compound & space group & system & method & remark & formation energy with the Fermi level at midgap [eV] \\
\hline
KZr(HPO$_4$)(PO$_4$) & P2/c & barium atom occupying a potassium lattice site, 2e (0, 0.02, 0.25), under optimal growth conditions for forming this defect & r2SCAN with HSE06 band edges & further charges may be stable & 0.56 \\